| Formula | Case | Theory | Remark | Result |
|---|---|---|---|---|
| bare amorphous HfO2 | O atom (in C2H3O2; bonded to C, and to Hf of the surface) of reacted acetic acid (split into C2H3O2 (on Hf) and H (on O)), coverage 0.84 per nm² | r2SCAN on r2SCAN+rVV10 geometries | one small patch, and a learned potential made the glass; other products may be lower | Bader charge of O (ground state) -1.26 e; Bader charge of O (with the core hole, counting its charge) -0.73 e; adsorbate's gain of Bader electrons with the core hole (which overstates the charge transfer) 0.22 |
| La2O3(0001) (hexagonal, hydroxylated, 10.0 OH/nm²) | surface O atom (bonded to 2 La, and to W of the adsorbate; 0.2 Å above the adsorbate-free surface's top heavy atom) beside the adsorbed product of the step O-H* + WF6 → O-WF5* + HF, coverage 0.83 per nm² | r2SCAN on r2SCAN+rVV10 geometries | one of several forms of this termination; the surface is metastable, as it has a lower form; the product may have lower forms; a little less sure, as it converged slowly | Bader charge of O (with the core hole, counting its charge) -0.68 e |